## Fe4HfPt in F-43m, no. 216, point defect Ti_Hf, substitution level 1/4
rMS-RPBEl results
remark: doubtful: it includes the strain energy of another functional's geometry
energy of substitution: 0.3 eV

## Na2LiTlCl6 in R3, neutral Cl vacancy (site 1 of 2), 40-atom cell, from the pure elements
DFT-HSE06 results
remark: doubtful: it includes the strain energy of another functional's geometry
formation enthalpy: 1.8 eV

## AsOsZr in P31m, no. 157, point defect Al_As (next to 6 Os and 3 Zr), substitution level 1/9
DFT-r2SCAN results
energy of substitution: -0.9 eV

## Zr3NbS8 in R-3m, sheet, 1 layer
MACE-MPA-0 (machine-learned potential) results
remark: doubtful: it includes the strain energy of another functional's geometry
formation energy from the elements: -1.4 eV/atom

## BaInPt2 in P63/mmc, no. 194
r²SCAN+SOC results
remark: doubtful
DOS within ~0.2 eV of EF: 0.405 states/eV per atom

## FeNb2S6 in C2/m, sheet, 1 layer
DFT-PBEsol results
total magnetic moment per atom: 0.2 μB/atom

## FeSi4As4 in P1
MGGAC results
calculated electronic band gap: 1.5 eV

## NiSn2Y6 in P-62m, no. 189, point defect Ge_Sn, substitution level 1/6
TM results
remark: doubtful: it includes the strain energy of another functional's geometry
energy of substitution: 0.1 eV

## Pd12GaSb3 in P4/mmm, neutral Pd-on-Sb antisite (site 2 of 2), 32-atom cell
DFT-PBEsol results
DOS within ~0.4 eV of EF: 0.588 states/eV per atom

## InPt4, thin (100)-oriented layer, thickness ≈ 9 Å, indexed as {310} in the underlying cubic cell, Ni substituted for the outermost Pt
DFT-PBEsol results
work function: 4.8 eV

## Cl6LiRbTe in P312, no. 149, point defect Cu_i^0, calculated in a cell of 27 atoms
DFT-HSE06 results
remark: doubtful: the cell, or its vacuum, may be too small for this result
calculated widest DOS gap near the Fermi level EF: 1.513 eV
calculated gap between the highest occupied and lowest unoccupied levels: 0.000 eV

## Bi2SbScTe6 in Pm, no. 6, point defect As_Te (site 1 of 6), substitution level 1/24
r²SCAN+D3(BJ) results
a-axis lattice constant: 7.464 Å
b lattice parameter: 4.255 Å
length of lattice vector c: 10.60 Å
avg. dopant–NN distance (6 neighbors): 2.989 Å
atomic volume change ΔΩ/Ω0: -2.115 %

## Ni4Sb4Sr3 in I-42m, no. 121
DFT-r2SCAN results
a-axis lattice constant: 7.935 Å
length of lattice vector c: 7.931 Å

## ordered Hg0.5Zn0.5Se in Pna21, no. 33
HLE16 results
conduction-band effective mass: 0.12 m0

## (0001)-oriented Al3Zn2 surface in P-3m1, no. 164, t_film = 11.5 Å
DFT-PBEsol results
work function: 4.0 eV

## (0 1 0)-oriented Ag5SeTe2 surface in C2/c, no. 15, t_film = 13.4 Å
DFT-r2SCAN results
specific surface energy: 0.2 J/m2

## ordered Rb0.5K1.5NaBi in P3m1, no. 156, point defect V_K^0 (next to 4 Bi, 3 K, 3 Na and 1 Rb), calculated in a cell of 32 atoms
DFT-r2SCAN results
average outward relaxation of the first-neighbor shell around the defect: -0.147 Å
maximum host-atom displacement Δr_max: 0.511 Å

## Zn3As2O8 in P-1
vdW-DF-cx results
harmonic mean of the directional hole effective masses: 1.794 m0

## NaBaNb2O6 in P4/mmm
PBEsol+DMFT results
largest persistent d-electron local moment in the paramagnet: 0.126 Bohr magnetons
largest instantaneous d-shell magnetic moment: 1.423 Bohr magnetons
quasiparticle mass enhancement factor m*/mb: 1.137

## NbSbSi in P4/nmm, no. 129
OFR2 results
remark: doubtful: it includes the strain energy of another functional's geometry
formation energy from the elements: -0.5 eV/atom

## F5Li3OV in P1, no. 1, point defect Cr_V, substitution level 1/4
r²SCAN+rVV10 results
total spin magnetic moment of the cell: 5 Bohr magnetons
maximum atom-resolved spin moment: 1.726 Bohr magnetons

## MgTaIrZn in F-43m, (110) surface, 8.9 Å film
GAM results
work function: 4.2 eV

## (1 1 0)-oriented Cu2MgY surface in Fm-3m, no. 225, t_film = 7.0 Å
MGGAC results
work function: 3.2 eV

## ordered In0.6Al0.4P in Cm, no. 8, point defect V_Al^0 (site 1 of 2), 30-atom cell, μi = μi(pure element)
r²SCAN+D3(BJ) results
formation enthalpy: 4.6 eV